Calculated properties

monoclinic HfO2 in P21/c, Sr on Hf's site next to interstitial Cu, charge +2, spin 1/2, about C1 symmetry, nucleus: Hf with 7 O at 2.02 to 2.29 Å, 3.93 Å from the atom with the most spin
functional: r2SCAN on HSE06 geometries
site spin magnetisation (Voronoi-cell integration): 0.005 electrons

HfZrO4 in Pc, F on O's site next to Mg on Hf's site, polar orthorhombic phase, Hf and Zr in alternate (001) planes, charge 0, spin 1/2, on the O site with 1 Hf and 2 Zr at a mean 2.11 Å, about C1 symmetry, nucleus: Hf with 7 O at 2.02 to 2.26 Å, 2.26 Å from the atom with the most spin
functional: PBEsol on HSE06 geometries
remark: this charge is never the stable one
site spin magnetisation (Voronoi-cell integration): -0.009 electrons

4H-silicon carbide, pair made of vanadium on the silicon site and arsenic on the silicon site, 4H polytype, charge 0, spin 1, on the hexagonal site of Si and the quasi-cubic site of Si, about Cs symmetry, nucleus: Si with 4 C at 1.84 to 1.90 Å, 3.09 Å from the atom with the most spin, mean of 2 alike
functional: r2SCAN on HSE06 geometries
site spin magnetisation (Voronoi-cell integration): 0.011 electrons

β-silicon nitride, palladium on the silicon site, charge +1, spin 1/2, about Cs symmetry, nucleus: Si with 4 N at 1.72 to 1.73 Å, 3.15 Å from the atom with the most spin, mean of 2 alike
functional: DD-PBE0 on HSE06 geometries
site spin magnetisation (Voronoi-cell integration): 0.005 electrons

monoclinic ZrO2 in P21/c, Hf on Zr's site next to Y on Zr's site, charge +1, spin 1, about C1 symmetry, nucleus: Hf with 7 O at 2.04 to 2.26 Å, part of the defect, 3.83 Å from the atom with the most spin
functional: DFT-HSE06
site spin magnetisation (Voronoi-cell integration): 0.000 electrons

Ge (germanium), substitutional gold atom, at the measured lattice, charge 0, spin 1/2, about Cs symmetry, nucleus: Ge with 4 Ge at 2.45 to 2.49 Å, 4.55 Å from the atom with the most spin, mean of 2 alike
functional: PBEsol on HSE06 geometries
remark: sensitive to the k-mesh
site spin magnetisation (Voronoi-cell integration): 0.014 electrons

GaP (gallium(III) phosphide), pair made of a gallium vacancy defect and sulfur on the phosphorus site, charge -1, spin 1/2, about Cs symmetry, nucleus: P with 4 Ga at 2.36 to 2.38 Å, 3.95 Å from the atom with the most spin, mean of 2 alike
functional: DD-PBE0 on HSE06 geometries
site spin magnetisation (Voronoi-cell integration): 0.024 electrons

cubic yttrium(III) oxide, nickel on the yttrium site, charge -1, spin 1, on the Y site with 6 O at a mean 2.28 Å, about S6 symmetry, nucleus: Y with 6 O at 2.22 to 2.36 Å, 3.97 Å from the atom with the most spin, mean of 6 alike
functional: DFT-HSE06
site spin magnetisation (Voronoi-cell integration): 0.002 electrons
atomic p spin population ρp (PAW sphere): 0.001 electrons
d-projected spin magnetization within the atom's PAW sphere: 0.001 electrons

wurtzite AlN in P63mc, K on Al's site, charge -1, spin 1/2, about Cs symmetry, nucleus: Al with 4 N at 1.87 to 1.90 Å, 4.48 Å from the atom with the most spin, mean of 2 alike
functional: DFT-HSE06
site spin magnetisation (Voronoi-cell integration): 0.005 electrons
atomic p spin population ρp (PAW sphere): 0.003 electrons
d-projected spin magnetization within the atom's PAW sphere: 0.001 electrons

alpha-quartz SiO2 in P3221, Zr on Si's site next to interstitial Cu, charge 0, spin 1/2, about C1 symmetry, nucleus: Zr with 4 O at 1.93 to 2.00 Å and 1 Cu at 2.61 Å, part of the defect, 2.61 Å from the atom with the most spin
functional: PBEsol on HSE06 geometries
remark: this charge is never the stable one
site spin magnetisation (Voronoi-cell integration): 0.179 electrons

Si (silicon), pair made of manganese in an interstitial position and a substitutional gold atom, charge +1, spin 3/2, about C3v symmetry, nucleus: Si with 4 Si at 2.34 to 2.42 Å and 1 Mn at 2.51 Å, 2.51 Å from the atom with the most spin, mean of 3 alike
functional: DD-PBE0 on HSE06 geometries
remark: may be spin-contaminated; sensitive to the k-mesh
site spin magnetisation (Voronoi-cell integration): 0.063 electrons

rutile SnO2 in P42/mnm, Hg on Sn's site, charge -1, spin 1/2, about C2h symmetry, nucleus: Sn with 6 O at 1.97 to 2.08 Å, 3.22 Å from the atom with the most spin, mean of 2 alike
functional: r2SCAN on HSE06 geometries
site spin magnetisation (Voronoi-cell integration): 0.000 electrons

hexagonal lanthanum(III) oxide, pair made of hydrogen in an interstitial position and silicon on the lanthanum site, charge +1, spin 1/2, about C1 symmetry, nucleus: La with 7 O at 2.34 to 2.75 Å, 6.74 Å from the atom with the most spin
functional: DFT-HSE06
remark: this charge is never the stable one; probably depends on the cell's size
site spin magnetisation (Voronoi-cell integration): 0.005 electrons
d-projected spin magnetization within the atom's PAW sphere: 0.002 electrons
atomic f spin population ρf (PAW sphere): 0.002 electrons

HfSiO4 in I41/amd, Al on Si's site next to interstitial H, charge -1, spin 1/2, about C1 symmetry, nucleus: Si with 4 O at 1.63 to 1.64 Å, 1.95 Å from the atom with the most spin
functional: DD-PBE0 on HSE06 geometries
remark: this charge is never the stable one
site spin magnetisation (Voronoi-cell integration): 0.003 electrons

zinc-blende SiGe in F-43m, P on Ge's site next to interstitial O, an ordered alloy, charge 0, spin 1/2, about Cs symmetry, nucleus: P with 1 O at 1.59 Å and 3 Si at 2.31 to 2.32 Å, part of the defect and with the most spin
functional: DD-PBE0 on HSE06 geometries
remark: this charge is never the stable one; probably depends on the cell's size; sensitive to the k-mesh
site spin magnetisation (Voronoi-cell integration): 0.103 electrons

InP (indium(III) phosphide), indium-on-phosphorus antisite, charge 0, spin 1, about C3v symmetry, nucleus: In with 3 P at 2.53 to 2.56 Å and 1 In at 2.79 Å, 2.79 Å from the atom with the most spin, mean of 3 alike
functional: DD-PBE0 on HSE06 geometries
site spin magnetisation (Voronoi-cell integration): 0.189 electrons